Simulation summary

Crystal  Case  Theory  d(Si–Si) at the TS (bond formed) [Å]  d(H–Si) at the TS (bond formed) [Å]  d(Si–H) at the TS (bond cleaved) [Å]  Lower-bound estimate of the transition structure's imaginary frequency [cm^-1]
Br-terminated Si(001)-(2×1) except at the reaction site  reaction SiH4(g) → SiH3* + H* (dissociative adsorption) at the two atoms of one dimer (bare Si and bare Si), 2.36 nm² surface cell  r²SCAN+rVV10  2.84  1.58  1.77  198